1. α-cristobalite SiO2(101) with 4.9 single silanols per nm², reaction O-AlMeCl* + H → O-AlCl(CH2)* + H2 (hydrogen abstraction by a radical; following O-H* + AlMe2Cl → O-AlMeCl* + CH4; the grafted Al is bonded to one O and one OH of the surface), 1.63 nm² cell: r²SCAN+rVV10 zero-point vibrational energy (ZPVE) correction to the barrier from the adsorbed state -0.05 eV, zero-point energy correction to the transition-state energy relative to the separated reactants -0.02 eV, zero-point contribution to the reaction energy, with reactants and products each at infinite separation -0.09 eV
2. otherwise H-covered Si(001) with a (2×1) reconstruction, reaction PHC(CH3)3* → PH2* + CH2C(CH3)2(g) (β-hydride elimination; the group's β H atom goes to the P atom that bore the alkyl) at the two atoms of one dimer (Si-PHC(CH3)3 and Si-H), surface supercell of 2.36 nm²: r²SCAN+rVV10 (remark: a structure isn't fully relaxed) ΔE$_{ZPE}$ of activation -0.18 eV